Computed values

Crystal, Symmetry, Case, Method, Result
MgScS2I, I-4m2, -, PBEsol, total (electronic + ionic) dielectric constant 18.9
Al3As2Sb, Cm, +2% biaxial strain in the (001) plane, HSE06@PBE, theoretical band gap 1.75 eV